Computed values

| compound | symmetry | system | theory | result |
|---|---|---|---|---|
| ScGe3N5 | P21, #4 | - | DFT (r2SCAN) | heat of formation -0.48 eV atom⁻¹ |
| SrNi4Si | C2/m, #12 | - | DFT (r2SCAN) | mass density 6.52 g/cm3; decomposition energy ΔEd (compound minus competing phases) 32 meV atom⁻¹; atomization energy per atom 4.49 eV atom⁻¹; N(EF) 0.56 per eV per atom |
| MnNiAl | Imma, #74 | - | DFT (r2SCAN) | heat of formation -0.41 eV atom⁻¹ |
| Ca2Cu2Te3 | C2/m, #12 | no spin | DFT (r2SCAN) | heat of formation -1.11 eV atom⁻¹ |